Calculations on Ca2Be2AsP3 (Pm, no. 6) with DFT (r2SCAN) yield a density of 3.13 g/cc, an energy relative to the most stable decomposition products of 50 meV per atom and a cohesive energy of the solid of 3.94 eV atom⁻¹.
Calculations on LiTaPt2 (C2/m) with DFT (r2SCAN) yield a bulk elastic modulus of 111 GPa.